We ran DFT (r2SCAN) on orthorhombic titanium copper silicide TiCuSi (space group No. 62) and found that its magnetization M is 0.0 μB per atom. We ran DFT (r2SCAN) on rhombohedral Sc-Fe-Ga compound Sc<sub>2</sub>Fe<sub>3</sub>Ga (space group No. 166) and found that its magnetization M is 0.0 μB per atom. We ran r2SCAN+rVV10 on cubic indium bismuth arsenide In<sub>4</sub>BiAs<sub>3</sub> (space group No. 215) and found that its magnetization M is 0.0 μB per atom. When orthorhombic calcium silver silicide Ca<sub>2</sub>AgSi<sub>3</sub> (space group No. 69) is calculated with DFT (r2SCAN), the magnetization M is 0.0 μB per atom. When SrTa2Sb2O9 (space group I4/mmm) is calculated with hybrid DFT (HSE06), the magnetization M is 0.0 μB per atom. We ran DFT (r2SCAN) on rhombohedral ordered In<sub>1.5</sub>Al<sub>0.5</sub>O<sub>3</sub> (space group No. 148) and found that its magnetization M is 0.0 μB per atom. We ran DFT (r2SCAN) on monoclinic La<sub>3</sub>As<sub>2</sub>Te (space group No. 12) and found that its magnetization M is 0.0 μB per atom. When rhombohedral indium sulfide In<sub>3</sub>S<sub>4</sub> (space group No. 166) is calculated with optB86b-vdW, the magnetization M is 0.0 μB per atom.